Calculated properties

We ran r2SCAN on the (211) surface of B2 YRh (Pm-3m) and found that its γ_surf is 1.5 J m-2.
We ran HSE06 on K₄U₅O₁₅(TeO₃)₂ (P1̄, triclinic) and found that its calculated minimum vertical gap between the valence and conduction bands is 3.80 eV.
We ran MPB, on r2SCAN with the gap of HSE06 on BiAl(BO₃)₂ (R3̄, rhombohedral) and found that its lower wavelength bound of a waveguide's anomalous-dispersion regime is 626 nm.
We ran HSE06+D3 on tetraarsenic trisulfide (As₄S₃) (Pnma, orthorhombic) and found that its calculated bandgap energy is 2.5 eV.